DFT results

Formula  Symmetry  System  Method  Remark  Result
ZrV4IrGa2  I4/mmm  -  r²SCAN+rVV10  doubtful: it includes the strain energy of another functional's geometry  mixing energy relative to Zr5IrGa2 and V5IrGa2 in the I4/mmm structure 105.7 meV atom⁻¹
In8P5Sb3  Pm  neutral O interstitial (O_i), 32 atoms per supercell, pure elements as reference  r²SCAN+rVV10  -  formation enthalpy -1.9 eV
Y2ScGa6 (10-10) surface  P6/mmm  d_slab = 12.7 Å  HISS  -  vacuum work function 4.2 eV
In8Ga4Sb9P3  Fmm2  -  DFT (LDA)  doubtful: it includes the strain energy of another functional's geometry  heat of formation -0.1 eV per atom
La8PtGe5  I-4  Al replacing Ge (Al_Ge) (site 2 of 2), 1 of 10 replaced  r²SCAN+D3(BJ)-ATM  -  ΔE_sub 2.0 eV
Pt2Ge  P31m  -  optB88-vdW  -  density of states within about 0.4 eV of the Fermi energy 0.222 states/eV per atom
Mg2Cd3STe4  R3m  -  DFT (LDA)  -  directionally averaged hole effective mass (harmonic mean) 0.235 m₀
TaPt4Zn3  P4/mmm  neutral Pt vacancy (next to 4 Pt, 4 Ta and 4 Zn), 32-atom cell, from the pure elements  DFT-r2SCAN  -  formation enthalpy 2.6 eV
Hf3ZrS5Te3  Pm  I replacing Te (I_Te) (next to 2 Hf and 1 Zr), 1 of 6 replaced  HSE12s  doubtful  net spin magnetisation per cell 0.058 Bohr magnetons; largest local magnetic moment (spin contribution) 0.008 Bohr magnetons
ScSe5  Cmcm  2D form, thickness of 2 layers  rVV10  doubtful  vacuum work function 5.7 eV
RuRh6Pd  P4/mmm  -  DFT-PBEsol  -  density of states within about 0.4 eV of the Fermi energy 1.221 states/eV per atom
Sc5ZrP6  C2/m  (010) surface, 16.7 Å film  DFT-HSE06  -  theoretical electronic band gap 0.0 eV